First-principles data

| Formula | Symmetry | System | Method | Remark | Result |
|---|---|---|---|---|---|
| theta-aluminium oxide | - | Hf dopant on an Al site adjacent to a Ga dopant on an Al site, charge 0, spin 1/2, on the Al site with 4 O at a mean 1.77 Å and the Al site with 6 O at a mean 1.93 Å, about C1 symmetry, nucleus: Al with 6 O at 1.80 to 2.01 Å, 4.42 Å from the atom with the most spin | HSE06 | this charge is never the stable one | e²qQ/h of ²⁷Al -6.95 MHz; η 0.62; integrated spin magnetization in the atom's Voronoi volume 0.008 electrons; local s-channel spin population (PAW-sphere projection) 0.004 electrons; atomic p spin population ρp (PAW sphere) 0.003 electrons; d-orbital spin population in the atom's PAW sphere 0.001 electrons |
| wurtzite aluminium nitride | P6_3mc | N self-interstitial adjacent to a Sc dopant on an Al site, charge +2, spin 1/2, about Cs symmetry, nucleus: Al with 4 N at 1.83 to 1.93 Å, 1.93 Å from the atom with the most spin, mean of 2 alike | r²SCAN on HSE06 geometries | - | e²qQ/h of ²⁷Al 18.0 MHz; integrated spin magnetization in the atom's Voronoi volume 0.029 electrons |
| ZrSiO4 | I41/amd | Al on Si's site next to P on Si's site, charge +1, spin 1/2, about Cs symmetry, nucleus: Al with 4 O at 1.71 to 1.81 Å, part of the defect, 1.81 Å from the atom with the most spin | r²SCAN on HSE06 geometries | the sign means little, as η is near 1 | e²qQ/h of ²⁷Al -11.9 MHz |
| h-BN | P63/mmc | Al on B's site next to O on N's site, at the measured lattice, charge 0, spin 1/2, about Cs symmetry, nucleus: Al with 3 N at 1.78 to 2.26 Å and 1 O at 1.88 Å, part of the defect, 2.34 Å from the atom with the most spin | r²SCAN on HSE06 geometries | - | e²qQ/h of ²⁷Al 17.9 MHz; integrated spin magnetization in the atom's Voronoi volume 0.261 electrons |